Task: estimate the r²SCAN result for Sc4InN2S (space group P-6m2).
Answer: mean imaginary part of the interband dielectric function from 800 to 2500 nm 14

Task: estimate the r²SCAN+rVV10 result for K2Pd2NpSe4 (space group C2/m).
Answer: DOS at the Fermi level (SOC included) 0.56 per eV per atom

Q: What does r²SCAN+rVV10 give for Sr2Bi3 (space group Pnna)?
A: The smallest bismuth–bismuth separation d_min is 3.09 Å and the dNN(Sr–Bi) is 3.41 Å.

Q: What does r²SCAN give for ScCuAuZn (space group F-43m)?
A: The 3d-projected electron count per Sc site in the occupied bands is 2.1, the barycentre of the filled part of the Sc 3d band referenced to the Fermi energy is -2.40 eV, the 3d-projected electron count per Cu site in the occupied bands is 9.8, the barycentre of the filled part of the Cu 3d band referenced to the Fermi energy is -3.07 eV, the 5d-projected electron count per Au site in the occupied bands is 9.6 and the barycentre of the filled part of the Au 5d band referenced to the Fermi energy is -5.34 eV.

Q: What does r²SCAN give for CuAu4Si (space group P-1)?
A: The elastic stiffness constant C11 is 145 GPa, the elastic stiffness constant C12 is 121 GPa, the elastic stiffness constant C13 is 108 GPa, the elastic stiffness constant C22 is 160 GPa, the elastic stiffness constant C23 is 122 GPa and the elastic stiffness constant C33 is 172 GPa.

Task: estimate the r²SCAN+U+rVV10 result for ordered Hf0.5Ti0.5Cl3 (space group P-31c).
Answer: avg. Bader charge (Hf) 2.48 e, avg. Bader charge (Ti) 1.56 e and avg. Bader charge (Cl) -0.67 e

Task: estimate the r²SCAN result for Ba2Sr2Pd3 (space group C2/m).
Answer: elastic stiffness constant C46 -2.4 GPa

Q: What does r²SCAN give for Ti2Rh2Zn (space group Immm)?
A: The g(EF) is 0.73 per eV per atom.